compound, symmetry, system, theory, remark, result
KAgF₄ (potassium tetrafluoroargentate), I4/mcm, n-type conduction, r²SCAN with spin–orbit coupling, "The electrons are so heavy that they may hop rather than move in bands, which the calculation assumes", 900 K Seebeck coefficient when doped to 1e+18 carriers per cubic centimeter -833 μV/K; 900 K Seebeck coefficient when doped to 1e+19 carriers per cubic centimeter -634 μV/K; 900 K Seebeck coefficient when doped to 1e+20 carriers per cubic centimeter -436 μV/K; 900 K Seebeck coefficient when doped to 1e+21 carriers per cubic centimeter -235 μV/K
Au₂F₆Pt, P2₁/c, p-type conduction, r²SCAN with spin–orbit coupling, "The undoped crystal's own electrons and holes change the coefficient by 10 μV/K or more up to 10¹⁹ per cm³ at 600 K and up to 10²⁰ at 900 K, and the second set's often at heavier doping and lower temperature too. Those values hang on the gap, and on giving electrons and holes the same relaxation time. r2SCAN usually makes a gap too narrow. HSE06 gives these bands a gap of 1.52 eV", 900 K Seebeck coefficient when doped to 1e+18 carriers per cubic centimeter 56 μV/K; 900 K Seebeck coefficient when doped to 1e+19 carriers per cubic centimeter 164 μV/K; 900 K Seebeck coefficient when doped to 1e+20 carriers per cubic centimeter 381 μV/K; 900 K Seebeck coefficient when doped to 1e+21 carriers per cubic centimeter 214 μV/K
Ag2Mo2O7, P-1, holes, HSE06 with spin–orbit coupling, -, 900 K Seebeck coefficient when doped to 1e+18 carriers per cubic centimeter 804 μV/K; 900 K Seebeck coefficient when doped to 1e+19 carriers per cubic centimeter 605 μV/K; 900 K Seebeck coefficient when doped to 1e+20 carriers per cubic centimeter 407 μV/K; 900 K Seebeck coefficient when doped to 1e+21 carriers per cubic centimeter 214 μV/K
CsHSi2O5, Pnma, electrons, r²SCAN with spin–orbit coupling, -, 900 K Seebeck coefficient when doped to 1e+18 carriers per cubic centimeter -549 μV/K; 900 K Seebeck coefficient when doped to 1e+19 carriers per cubic centimeter -352 μV/K; 900 K Seebeck coefficient when doped to 1e+20 carriers per cubic centimeter -168 μV/K
BaS₃Sr₂, P-3m1, n-type conduction, r²SCAN with spin–orbit coupling, -, 900 K Seebeck coefficient when doped to 1e+18 carriers per cubic centimeter -644 μV/K; 900 K Seebeck coefficient when doped to 1e+19 carriers per cubic centimeter -446 μV/K; 900 K Seebeck coefficient when doped to 1e+20 carriers per cubic centimeter -252 μV/K; 900 K Seebeck coefficient when doped to 1e+21 carriers per cubic centimeter -87 μV/K
SmCuP2, I4/mmm, electrons, HSE06, -, 900 K Seebeck coefficient when doped to 1e+18 carriers per cubic centimeter -7 μV/K; 900 K Seebeck coefficient when doped to 1e+19 carriers per cubic centimeter -7 μV/K; 900 K Seebeck coefficient when doped to 1e+20 carriers per cubic centimeter -6 μV/K; 900 K Seebeck coefficient when doped to 1e+21 carriers per cubic centimeter 1 μV/K
LaO₁₂Sb₅, R-3m, n-type conduction, r²SCAN with spin–orbit coupling, -, 900 K Seebeck coefficient when doped to 1e+18 carriers per cubic centimeter -759 μV/K; 900 K Seebeck coefficient when doped to 1e+19 carriers per cubic centimeter -560 μV/K; 900 K Seebeck coefficient when doped to 1e+20 carriers per cubic centimeter -362 μV/K; 900 K Seebeck coefficient when doped to 1e+21 carriers per cubic centimeter -160 μV/K
KLiSO₄ (potassium lithium sulphate), P31c, n-type conduction, r²SCAN with spin–orbit coupling, -, 900 K Seebeck coefficient when doped to 1e+18 carriers per cubic centimeter -572 μV/K; 900 K Seebeck coefficient when doped to 1e+19 carriers per cubic centimeter -375 μV/K; 900 K Seebeck coefficient when doped to 1e+20 carriers per cubic centimeter -187 μV/K
BaBi2F12, P-1, electrons, HSE06 with spin–orbit coupling, -, 900 K Seebeck coefficient when doped to 1e+18 carriers per cubic centimeter -627 μV/K; 900 K Seebeck coefficient when doped to 1e+19 carriers per cubic centimeter -429 μV/K; 900 K Seebeck coefficient when doped to 1e+20 carriers per cubic centimeter -236 μV/K; 900 K Seebeck coefficient when doped to 1e+21 carriers per cubic centimeter -72 μV/K
Ag₂BaMgO₈V₂, P-3, p-type conduction, HSE06 with spin–orbit coupling, -, 900 K Seebeck coefficient when doped to 1e+18 carriers per cubic centimeter 861 μV/K; 900 K Seebeck coefficient when doped to 1e+19 carriers per cubic centimeter 663 μV/K; 900 K Seebeck coefficient when doped to 1e+20 carriers per cubic centimeter 464 μV/K; 900 K Seebeck coefficient when doped to 1e+21 carriers per cubic centimeter 264 μV/K
C₂H₁₀Li₂N₂O₈S₂, C2/c, n-type conduction, HSE06 with spin–orbit coupling, -, 900 K Seebeck coefficient when doped to 1e+18 carriers per cubic centimeter -640 μV/K; 900 K Seebeck coefficient when doped to 1e+19 carriers per cubic centimeter -442 μV/K; 900 K Seebeck coefficient when doped to 1e+20 carriers per cubic centimeter -247 μV/K; 900 K Seebeck coefficient when doped to 1e+21 carriers per cubic centimeter -80 μV/K
BiMgO2F, P4mm, holes, HSE06 with spin–orbit coupling, -, 900 K Seebeck coefficient when doped to 1e+18 carriers per cubic centimeter 842 μV/K; 900 K Seebeck coefficient when doped to 1e+19 carriers per cubic centimeter 644 μV/K; 900 K Seebeck coefficient when doped to 1e+20 carriers per cubic centimeter 446 μV/K; 900 K Seebeck coefficient when doped to 1e+21 carriers per cubic centimeter 250 μV/K
AgIn₅S₄Se₄, P-42m, p-type conduction, r²SCAN with spin–orbit coupling, "The undoped crystal's own electrons and holes change the coefficient by 10 μV/K or more up to 10¹⁸ per cm³ at 600 K and up to 10¹⁹ at 900 K, and the second set's often at heavier doping and lower temperature too. Those values, of which some even have their sign reversed, hang on the gap, and on giving electrons and holes the same relaxation time. r2SCAN usually makes a gap too narrow. HSE06 gives these bands a gap of 1.21 eV", 900 K Seebeck coefficient when doped to 1e+18 carriers per cubic centimeter -129 μV/K; 900 K Seebeck coefficient when doped to 1e+19 carriers per cubic centimeter 458 μV/K; 900 K Seebeck coefficient when doped to 1e+20 carriers per cubic centimeter 354 μV/K; 900 K Seebeck coefficient when doped to 1e+21 carriers per cubic centimeter 155 μV/K
BiGa2OF7, Imm2, holes, HSE06 with spin–orbit coupling, -, 900 K Seebeck coefficient when doped to 1e+18 carriers per cubic centimeter 809 μV/K; 900 K Seebeck coefficient when doped to 1e+19 carriers per cubic centimeter 610 μV/K; 900 K Seebeck coefficient when doped to 1e+20 carriers per cubic centimeter 412 μV/K; 900 K Seebeck coefficient when doped to 1e+21 carriers per cubic centimeter 211 μV/K
CsDyS2, P63/mmc, holes, HSE06, -, 900 K Seebeck coefficient when doped to 1e+18 carriers per cubic centimeter 755 μV/K; 900 K Seebeck coefficient when doped to 1e+19 carriers per cubic centimeter 557 μV/K; 900 K Seebeck coefficient when doped to 1e+20 carriers per cubic centimeter 360 μV/K; 900 K Seebeck coefficient when doped to 1e+21 carriers per cubic centimeter 177 μV/K
AgBGe₂O₆, C2/c, n-type conduction, r²SCAN with spin–orbit coupling, -, 900 K Seebeck coefficient when doped to 1e+18 carriers per cubic centimeter -520 μV/K; 900 K Seebeck coefficient when doped to 1e+19 carriers per cubic centimeter -324 μV/K; 900 K Seebeck coefficient when doped to 1e+20 carriers per cubic centimeter -145 μV/K